Simulation summary

## orthorhombic Y₂Cu₂Ga (space group #71), (100)-oriented surface, 4.1 Å thick layer
DFT-r2SCAN results
specific surface energy: 1.34 J/m2

## rhombohedral ordered Hf₀.₅Ti₀.₅NiSi (space group #160), (11-20)-oriented surface, 7.9 Å thick layer
DFT-PBEsol results
specific surface energy: 2.55 J/m2

## monoclinic CaP₄ (space group #14), (010)-oriented surface, 5.2 Å thick layer
DFT (LDA) results
remark: doubtful: it includes the strain energy of another functional's geometry
specific surface energy: 0.85 J/m2

## Pd3Au2AgSn6 (space group C2/m), (100) surface, 13.2 Å film
DFT-PBEsol results
specific surface energy: 1.00 J/m2

## monoclinic HfNb₂Sn (space group #11), (100)-oriented surface, 8.5 Å thick layer
DFT-HSE06 results
remark: doubtful: it includes the strain energy of another functional's geometry
specific surface energy: 2.26 J/m2

## Sc3Hf2N4 (space group C2/m), (001) surface, 20.2 Å film
vdW-DF2 results
remark: doubtful: it includes the strain energy of another functional's geometry
specific surface energy: 1.73 J/m2

## trigonal barium metatantalate (space group #162), (10-11)-oriented surface, 10.7 Å thick layer
DFT-r2SCAN results
specific surface energy: 0.71 J/m2

## monoclinic Rb₃LuF₆ (space group #12), (010)-oriented surface, 6.6 Å thick layer
rev-vdW-DF2 results
remark: doubtful: it includes the strain energy of another functional's geometry
specific surface energy: 0.32 J/m2

## tetragonal ordered AlP₀.₅Sb₀.₅ (space group #122), (110)-oriented surface, 10.3 Å thick layer
r2SCAN+D3(BJ) results
specific surface energy: 0.94 J/m2

## rhombohedral Nb₃W₂Mo₂ (space group #166), (10-11)-oriented surface, 7.7 Å thick layer
DFT-r2SCAN results
specific surface energy: 3.38 J/m2

## orthorhombic RuNi₄ (space group #71), (001)-oriented surface, 12.4 Å thick layer
DFT-PBEsol results
specific surface energy: 2.55 J/m2

## orthorhombic Ta₂WGe₆ (space group #21), (001)-oriented surface, 13.4 Å thick layer
SCAN+rVV10 results
remark: doubtful: it includes the strain energy of another functional's geometry
specific surface energy: 1.94 J/m2

## tetragonal Ru₄Rh₅ (space group #139), (100)-oriented surface, 8.0 Å thick layer
PET-OMAD-S (machine-learned potential) results
specific surface energy: 2.78 J/m2

## hexagonal NiWP₂ (space group #194), (10-10)-oriented surface, 11.5 Å thick layer
DFT-r2SCAN results
specific surface energy: 1.87 J/m2

## tetragonal LaPdCuSn₂ (space group #129), (100)-oriented surface, 4.5 Å thick layer
DFT-PBEsol results
specific surface energy: 1.07 J/m2

## monoclinic CuSnSbSe₃ (space group #11), (010)-oriented surface, 4.0 Å thick layer
DFT-r2SCAN results
remark: doubtful: it includes the strain energy of another functional's geometry
specific surface energy: 0.17 J/m2

## rhombohedral Hf₂C (space group #166), (11-20)-oriented surface, 8.2 Å thick layer
PET-OMAD-S (machine-learned potential) results
specific surface energy: 2.58 J/m2

## hexagonal TiIrP (space group #189), (10-10)-oriented surface, 5.4 Å thick layer
vdW-DF2 results
remark: doubtful: it includes the strain energy of another functional's geometry
specific surface energy: 1.51 J/m2

## triclinic LaCoN₃ (space group #2), (100)-oriented surface, 12.1 Å thick layer
SevenNet-0 (machine-learned potential) results
specific surface energy: 0.41 J/m2

## orthorhombic Hf₃TiIn (space group #63), (001)-oriented surface, 8.7 Å thick layer
r2SCAN+SOC results
remark: doubtful: it includes the strain energy of another functional's geometry
specific surface energy: 1.75 J/m2

## orthorhombic Pd₅Sn (space group #65), (010)-oriented surface, 11.4 Å thick layer
r2SCAN+SOC results
remark: doubtful: it includes the strain energy of another functional's geometry
specific surface energy: 1.67 J/m2

## rhombohedral Pt₂CuIn₄ (space group #166), (10-11)-oriented surface, 3.7 Å thick layer
PET-OMAD-S (machine-learned potential) results
specific surface energy: 0.81 J/m2

## K2CuVSe4 (space group Fddd), (100) surface, 5.5 Å film
r2SCAN+rVV10 results
remark: doubtful: it includes the strain energy of another functional's geometry
specific surface energy: 0.82 J/m2

## La6IrSn2 (space group P-62m), (10-10) surface, 7.3 Å film
DFT-HSE06 results
remark: doubtful: it includes the strain energy of another functional's geometry
specific surface energy: 0.84 J/m2